Formula; System; Functional; Remark; Result
a free-standing (-101) film of 8 cation layers cut from monoclinic (P21/c) ZrO2; with 4 H2O taken up on each face per 35 Å² cell; one-shot HSE06 on r²SCAN+rVV10 orbitals and geometries; "not checked against measurements; some molecules are loosely bound and turn easily; sensitive to the arrangement of H; the k-mesh can miss a band edge"; "mean IE of the two faces 7.02 eV; electron affinity E_vac − EC (avg. of both sides) 1.63 eV; computed energy gap (counting any surface states) 5.39 eV"
isolated slab with 8 metal-atom layers built from bulk ferroelectric Pca21 HfO2 in the (011) orientation; P ∥ c, F⁻(ads) on the P+ face and substitutional F_O on the P− face, 1 of each per 37 Å² cell; r²SCAN+rVV10; "not checked against measurements; the k-mesh can miss a band edge"; "ionisation energy of the positively polarised face 8.22 eV; E_vac − E_VBM at the negative polar surface 6.14 eV; EA (positive polar face) 3.96 eV; electron affinity of the negative polar surface 1.88 eV; computed energy gap (counting any surface states) 4.26 eV"
a free-standing (101) film of 6 cation layers cut from tetragonal (P42/nmc) Hf0.5Zr0.5O2; indexed on a 3.6 × 3.6 × 5.2 Å cell, Hf and Zr in alternate planes, bare, doped with 2 N for O and 1 O vacancy per 45 Å² cell, dopants in the outermost cation layer; one-shot HSE06 on r²SCAN+rVV10 orbitals and geometries; "not checked against measurements; the doped film is only metastable; the k-mesh can miss a band edge"; "E_vac − E_VBM at the surface closest to the dopants 6.84 eV; far-side ionization potential (IP) 6.64 eV; electron affinity χ on the dopant side 2.46 eV; EA (far face) 2.26 eV; computed energy gap (counting any surface states) 4.39 eV"